Calculated properties

- CuInP2Se6 monolayer, CuInP2S6 structure type, at +2% biaxial strain, uniform polarization reversal at fixed lattice, starting with the dipole pointing up, s is the path length over all atoms: r2SCAN+rVV10 (remark: not checked against measurements) energy along the path relative to s = 0, at s = 0.24 Å 19.1 meV per 10-atom cell, energy along the path relative to s = 0, at s = 0.49 Å 61.4 meV per 10-atom cell, energy along the path relative to s = 0, at s = 0.75 Å 107.4 meV per 10-atom cell, energy along the path relative to s = 0, at s = 1.07 Å 143.2 meV per 10-atom cell, energy along the path relative to s = 0, at s = 1.34 Å 151.3 meV per 10-atom cell, energy along the path relative to s = 0, at s = 1.59 Å 151.1 meV per 10-atom cell
- anatase titanium dioxide, defect pair of oxygen-site nitrogen and titanium-site yttrium, charge +1, spin 1/2, about Cs symmetry, nucleus: O with 3 Ti at 1.91 to 1.99 Å, 2.7 Å from the atom with the most spin, mean of 2 alike: HSE06 (remark: the sign means little, as η is near 1) C_Q(¹⁷O) -1.01 MHz, quadrupole asymmetry parameter 0.98
- Ti3AlC(001)–amorphous HfO2–Ti3AlC(001) junction, Ti atom (bonded to 1 H at 1.96 Å, 1 O at 2.04 Å, 1 C at 2.12 Å and 3 Al at 2.73 to 3.21 Å; bonded to the added H; in the electrode's outer plane) at interstitial H (0.9 Å outside the electrode's outer plane) in a stack: r2SCAN (remark: one small model of the interface; the stack's own moments are left out) ground-state net Bader charge on the titanium atom 1.31 e
- TS1, in water, for the HF2⁻ anion, accompanied by NH4⁺, cleaving the Si-N bond of Si(CH3)(OH)2-NHSiH3 (SiCN cluster model), 3 further explicit waters, etchant at 1 mol/L, its parts already together, associative path; at this point: Si-F forms: ωB97M-V/SMD//B3LYP-D4 Wiberg bond index of the Si–N bond to the leaving group 0.72, IAO-derived charge of the silicon center 1.75 e, IAO atomic charge on the departing N atom -1.16 e, Wiberg index of the developing Si···F bond 0.21
- reactant-side complex (gas-phase ligand exchange, MoH(O)2Br + BH3 → MoH2(O)2 + BH2Br), calculated as a singlet: ωB97M-V//ωB97X-D3(BJ) (remark: not checked against measurements) H_rel (298 K, separated reactants as zero) -141.1 kJ mol⁻¹
- hydroxylated (-111) surface of monoclinic HfO2 with 2.3 terminal and 2.3 bridging OH groups per nm², N atom (in C10H24N3W; bonded to C and W, and to Hf of the surface) of the adsorbed product of the step O-H* + W(NtBu)2(NMe2)2 → O-W(NtBu)2(NMe2)* + HNMe2, coverage 0.76 × 10¹⁴ cm⁻²: r2SCAN on r2SCAN+rVV10 geometries (remark: the product may have lower forms) net Bader charge of the nitrogen atom in the ground state -1.27 e, QTAIM charge of N in the presence of the core hole, including the hole's charge -1.18 e, core-hole-induced increase in the adsorbate's Bader electron count (overestimates CT) 0.30
- 4H-silicon carbide, defect pair of a carbon-on-silicon antisite and carbon-site sulfur, most stable configuration of each charge state: r2SCAN (remark: not checked against measurements) donor level (+/0) above E_v 1.94 eV, d(E_T − E_V)/dp, +1/0 level -1 meV/GPa, linear pressure coefficient of E_CBM − ε(+1/0) 3 meV/GPa
- reaction HCOOH* → HCOO* + H* on Ru(0001) precovered with 0.6 p-cymene per nm², 1.59 nm² cell, cymene: p-cymene: rev-vdW-DF2 (remark: this method missed its lab check on clean surfaces' barriers; the clean surface's cell may differ in width) transition-state energy relative to that on the clean surface, both referenced to the gas phase -0.02 eV
- alpha-alumina, defect pair of aluminum-site carbon and aluminum-site zinc, most stable configuration of each charge state: HSE06 (remark: the supercell may bias an open shell's anisotropy; its two charges lie on unlike sites or axes; not checked against measurements) thermodynamic transition level ε(+1/0) relative to the valence band maximum at a hydrostatic volumetric strain of -1.5% 1.060 eV, thermodynamic transition level ε(+1/0) relative to the valence band maximum at a hydrostatic volumetric strain of +1.5% 1.115 eV, (+1/0) charge transition level above the VBM at -2% biaxial strain in the (001) plane 1.035 eV, (+1/0) charge transition level above the VBM at +2% biaxial strain in the (001) plane 0.966 eV, ε(+1/0) − E_VBM for the lowest-energy orientation under [100] uniaxial stress at -1% strain 1.075 eV, ε(+1/0) − E_VBM for the lowest-energy orientation under [100] uniaxial stress at +1% strain 1.062 eV
- O_i in a-In-Ga-Zn-O (In:Ga:Zn = 2:1:1), where at net charge 0 the defect is a peroxide dumbbell, its two O ends bound to In at 2.25/2.27/2.28 Å and 2.15/2.59 Å respectively: r2SCAN (remark: a learned potential made the glass; not checked against measurements, and a related check on crystals missed; a single hole may be bound too weakly; one site in one model; a lower form of another sort isn't counted) double acceptor level (−/2−) above E_v 0.05 eV
- a-GaZnO (Ga:Zn = 1:1), O atom (bonded to 2 Ga and 1 Zn; 3.67 Å from the defect) at interstitial H (charge +1; as a hydroxyl; nearest metals Zn at 2.5 Å, Ga at 2.5 Å, Zn at 2.5 Å, Zn at 2.6 Å and Ga at 2.8 Å): r2SCAN (remark: such values missed their lab check; a learned potential made the glass; includes a lasting rearrangement of the glass) electric quadrupole coupling constant C_Q of the O-17 nucleus 5.76 MHz, η (EFG) 0.60
- silicon vacancy (V_Si) in the vicinity of the Si(001)-Si4O5N2 interface, Δz = 1.0 Å into Si from interface 1, bonded to 1 O, 3 Si: TASK (remark: one site in one model; a nearby site is lower; a lower state of another sort isn't counted; not converged with the cell's size; the same calculation in HSE06 missed its lab check) spacing of the (q/q−1) and (q+1/q) charge transition levels, U_eff = ε(q/q−1) − ε(q+1/q), at q = -1 0.10 eV
- bare wurtzite ZnO(10-10), ordered monolayer of the carboxylic acid C9H18O2 (R-COOH → RCOO* + H*, R = octyl, H* on a surface anion), 2.98 molecules per nm², 1 per cell: rev-vdW-DF2 (remark: this kind of calculation missed its lab check; such tilts were far too large) tail tilt angle θ from the surface normal 56 °
- a-InZnO (In:Zn = 1:2), O atom (of a hydroxyl; neighbours Zn at 2.01 Å (which has 3 O), In at 2.12 Å (5 O), In at 2.62 Å (7 O); H at 0.993 Å; 0.99 Å from the defect) at an O vacancy holding two H (charge +2; as one H on metal and a hydroxyl; the missing O was bonded to 1 In and 3 Zn; nearest metals Zn at 1.9 Å, Zn at 2.0 Å, In at 2.2 Å, Zn at 2.2 Å and Zn at 2.8 Å): HSE06 ΔSCF on r2SCAN geometries (remark: a learned potential made the glass; without the cell's charged background, about 0.2 eV higher per unit of positive charge) core-electron binding energy shift ΔCEBE of O 1s from the O mean in the defect-free film 1.36 eV
- subsurface interstitial F under the W(100) surface, 1.2 F atoms/nm², most stable site 2.15 to 4.3 Å deep: rev-vdW-DF2 (remark: this method missed its lab check on pure metals) fluorine incorporation energy for μ_F = E(HF) − ½ E(H2) (gas-phase references, negative if exothermic) 5.39 eV, ΔE vs. F(ads) 7.15 eV
- a-GaZnO (Ga:Zn = 1:5), Zn atom (bonded to 4 O; 2.36 Å from the defect) at an O vacancy (charge 0; the missing O was bonded to 1 Ga and 3 Zn; nearest metals Zn at 1.6 Å, Ga at 1.6 Å, Zn at 2.4 Å, Zn at 2.4 Å and Ga at 3.2 Å): r2SCAN (remark: such values missed their lab check; a learned potential made the glass) ⁶⁷Zn quadrupolar coupling constant C_Q 32.1 MHz, η (EFG) 0.40
- amorphous LaAlO3, one Ar atom, at one cell's bottleneck, in a ring of 4 Al, 2 La and 6 O atoms, centred 1.13 Å from the nearest atom of the undisturbed glass, closest contact Ar to O 2.59 Å: PBE0-D3(BJ) on r2SCAN+rVV10 geometries (remark: not checked against measurements; a learned potential made the glass; bonds of the glass change; counted from a lower form of the glass; a structure isn't fully relaxed) percolation barrier for diffusion through the glass, measured from the deepest site 3.04 eV
- AlN (aluminum nitride), defect pair of aluminum-site beryllium and a missing aluminum atom, charge -1, spin 3/2, about Cs symmetry, nucleus: N with 3 Al at 1.85 to 1.86 Å, 3.47 Å from the atom with the most spin, mean of 2 alike: DD-PBE0 on HSE06 geometries (remark: a state with opposed spins is lower; the ground state is unsure) a_iso(¹⁴N) 10.1 MHz, ¹⁴N anisotropic hyperfine constant b (A∥ = a + 2b) 8.46 MHz, ¹⁴N nuclear quadrupole coupling constant 3.53 MHz, atomic spin population (Voronoi partitioning) 0.546 electrons
- bare TiN(100), N atom (in C2H6N; bonded to 2 C, and to Ti of the surface) of the adsorbed product of the step ZrCp(NMe2)3 → Zr(C5H5)(NMe2)2* + NMe2*, coverage 0.86 per nm²: r2SCAN ΔSCF on r2SCAN+rVV10 geometries (remark: not checked against measurements; the program warned about the relaxation's electronic state; the product may have lower forms; the hole is probably overscreened in this small cell) core-level N 1s binding-energy shift (relative to N bonded to 2 C and Zr in gaseous ZrCp(NMe2)3, a mean over 3 such atoms, after adding the adsorbate-free surface's work function) -2.12 eV, final-state (screening) part of the N 1s shift (relative to N bonded to 2 C and Zr in gaseous ZrCp(NMe2)3, a mean over 3 such atoms, after adding the adsorbate-free surface's work function) -1.89 eV
- reaction SiCH3* → CH3* + Si* on Si-terminated HfSi(210) (axes b < c < a): rev-vdW-DF2 (remark: not checked against measurements) Δ_rE for separately adsorbed species 0.18 eV
- the aqueous reaction HF + SiF(OH)(GeH3)2 → SiF2(OH)(GeH3) + GeH4, undissociated molecules at 1 mol/L in pure water, no explicit solvent: LC-ωPBE-D3(BJ)/SMD//B3LYP-D4 (remark: checked against only a few measurements; the continuum hydrates HF too weakly) ΔG_rxn at 25 °C -132.5 kJ mol⁻¹
- monoclinic HfO2(001) on amorphous SiO2, O atom (bonded to 2 Hf at 1.91 to 1.95 Å with an angle of 141°; 5.1 Å from the defect's centre; 1.0 Å into the monoclinic HfO2 from the interface) at interstitial H (charge -1; 4.2 Å into the monoclinic HfO2 from the interface) in a stack: HSE06 (remark: one small model of the interface) O IAO charge (ground state) -0.70 e
- CHCHCCH(O)CH2CH2CC* + O* → CCHCCH(O)CH2CH2CC* + OH* step on the (100) surface of Ir: harmonic transition-state theory on RPBE//rev-vdW-DF2 log10 of the site-normalized forward rate constant in s⁻¹ at unit coverages, 200 °C 5.0, log10 of the site-normalized forward rate constant in s⁻¹ at unit coverages, 300 °C 6.4, log10 of the site-normalized forward rate constant in s⁻¹ at unit coverages, 400 °C 7.5, log10 of the reverse rate constant in s⁻¹ at 300 °C, per site at unit coverages 8.4
- CHF3 adsorbed on bare Al(111), coverage 0.91 per nm², intact: r2SCAN+rVV10 ΔWF on adsorption 0.20 eV